Computed values

With r2SCAN+D3(BJ), we obtain for NbWS2Te2 (Cm) a mean spacing of the layers of 6.779 Å.
With HSE06+D3, we obtain for Hf3Zr2SSe9 (Cm) a mean spacing of the layers of 6.299 Å.
With r2SCAN+D3(BJ), we obtain for InSbTe3 (P2/m) a mean spacing of the layers of 10.21 Å.
With r2SCAN+D3(BJ), we obtain for HfSeTe (Cm) a mean spacing of the layers of 6.568 Å.
Calculations on ordered MoS1.5Te0.5 (P2/m) with HSE06+D3 yield a mean spacing of the layers of 6.524 Å.
With HSE06+D3, we obtain for LuSbI6 (C2) a mean spacing of the layers of 7.173 Å.
Calculations on Hf5Se6Te4 (Cm) with r2SCAN+D3(BJ) yield a mean spacing of the layers of 6.585 Å.
With HSE06+D3, we obtain for ScOI (C2/m) a mean spacing of the layers of 9.838 Å.
With r2SCAN+D3(BJ), we obtain for V2Pt3S3Se7 (Cm) a mean spacing of the layers of 5.740 Å.
With r2SCAN+D3(BJ), we obtain for BiSb5Se6Te3 (Cm) a mean spacing of the layers of 9.865 Å.
Calculations on Sn3S3Se2Te (Cm) with HSE06+D3 yield a mean spacing of the layers of 6.324 Å.
With HSE06+D3, we obtain for ZrPtSSe3 (Pm) a mean spacing of the layers of 6.055 Å.
With HSE06+D3, we obtain for ordered HfPtS1.5Se2.5 (Cm) a mean spacing of the layers of 6.044 Å.
With r2SCAN+D3(BJ), we obtain for CuAlTe2 (copper aluminum telluride) (Pm) a mean spacing of the layers of 6.274 Å.
Calculations on Zr2TiS4Se2 (Cm) with rVV10 yield a mean spacing of the layers of 5.916 Å.
Calculations on ordered InSe0.75S0.25 (P2/m) with HSE06+D3 yield a mean spacing of the layers of 8.560 Å.